Simulation summary

PdAuIn2 in P-3m1 (-3% biaxial strain in the (0001) plane) was studied in HSE06 hybrid DFT, where its theoretical energy band gap equals 0.00 eV.